compound; space group; system; theory; DOS near EF (about ±0.2 eV) [states/eV per atom]; spin polarisation near the Fermi level [%]; largest local spin magnetic moment μ_spin [Bohr magnetons]
Zr2TiAl; Fm-3m; (110) surface, 4.8 Å film; HSEsol; 0.812; 9.32; 1.573